{"formula": "triclinic WCl3", "sg": "P1", "xc": "r2SCAN+U+rVV10", "net magnetic moment μ [μB/atom]": 0.00}